First-principles data

| compound | space group | theory | result |
|---|---|---|---|
| MgLaNi2Sn2 | P-3m1 | MACE-MPA-0 (machine-learned potential) | lowest optical-branch frequency at the BZ center (negative for an imaginary mode) 75.91 1/cm |
| Co9Cu5 | Amm2 | SevenNet-0 (machine-learned potential) | lowest optical-branch frequency at the BZ center (negative for an imaginary mode) 80.56 1/cm |
| Pt4Au2Ag3 | C2/m | EAM (force field) | lowest optical-branch frequency at the BZ center (negative for an imaginary mode) 55.57 1/cm |
| Li2MgGeTe4 | I-4 | PET-OMat-S (machine-learned potential) | lowest optical-branch frequency at the BZ center (negative for an imaginary mode) 42.91 1/cm |
| PbMgS2 | Pmmn | PBEsol | lowest optical-branch frequency at the BZ center (negative for an imaginary mode) -99.92 1/cm; direction-averaged optical dielectric constant 9.801; n_avg (long-wavelength limit, mean over directions) 3.131 |
| La2Zn5Ga3 | P-4m2 | HSE06 | lowest optical-branch frequency at the BZ center (negative for an imaginary mode) 54.76 1/cm |
| AlIn3Ga4As6Sb2 | Pm | PET-OMAD-S (machine-learned potential) | lowest optical-branch frequency at the BZ center (negative for an imaginary mode) 35.69 1/cm |
| Sc2FeAg | P4/mmm | SevenNet-0 (machine-learned potential) | lowest optical-branch frequency at the BZ center (negative for an imaginary mode) 79.26 1/cm |
| Rb2NaP | P63/mmc | LDA | lowest optical-branch frequency at the BZ center (negative for an imaginary mode) 53.45 1/cm |
| U3O8 | P-62m | PBEsol | lowest optical-branch frequency at the BZ center (negative for an imaginary mode) 74.21 1/cm |
| Al8Sb7As | Fmm2 | PBEsol | lowest optical-branch frequency at the BZ center (negative for an imaginary mode) 58.86 1/cm |
| Ca2Li4Zn3Ga | P-4m2 | MACE-MPA-0 (machine-learned potential) | lowest optical-branch frequency at the BZ center (negative for an imaginary mode) 32.85 1/cm |
| Co2Pd3Ni4 | C2/m | PET-OMat-S (machine-learned potential) | lowest optical-branch frequency at the BZ center (negative for an imaginary mode) 123.8 1/cm |
| Ni3In2Te2 | C2/m | PET-OMat-S (machine-learned potential) | lowest optical-branch frequency at the BZ center (negative for an imaginary mode) 62.01 1/cm |
| Si3Bi4 | P-43m | WC | lowest optical-branch frequency at the BZ center (negative for an imaginary mode) 37.86 1/cm |
| In3Al2AsSb4 | Imm2 | SevenNet-0 (machine-learned potential) | lowest optical-branch frequency at the BZ center (negative for an imaginary mode) 33.68 1/cm |
| La2PdZnP2O2 | P-4m2 | MACE-MPA-0 (machine-learned potential) | lowest optical-branch frequency at the BZ center (negative for an imaginary mode) 58.41 1/cm |
| CrPt4Cu3 | I4/mmm | MACE-MPA-0 (machine-learned potential) | lowest optical-branch frequency at the BZ center (negative for an imaginary mode) 77.16 1/cm |
| Ti2Mn2Pd2AlGe | P-4m2 | r2SCAN | lowest optical-branch frequency at the BZ center (negative for an imaginary mode) 114.2 1/cm |
| Zr3Ni4 | I4/mmm | MACE-MPA-0 (machine-learned potential) | lowest optical-branch frequency at the BZ center (negative for an imaginary mode) 60.13 1/cm |
| LaAg5 | F-43m | PBEsol | lowest optical-branch frequency at the BZ center (negative for an imaginary mode) 56.52 1/cm |
| Hg5SeTe4 | I-4m2 | Stillinger-Weber (force field) | lowest optical-branch frequency at the BZ center (negative for an imaginary mode) 29.92 1/cm |
| K2HgCl4 | C2/m | r2SCAN | lowest optical-branch frequency at the BZ center (negative for an imaginary mode) 32.92 1/cm |
| ScInCS | P2/m | PET-MAD-S 1.6 (machine-learned potential) | lowest optical-branch frequency at the BZ center (negative for an imaginary mode) 112.2 1/cm |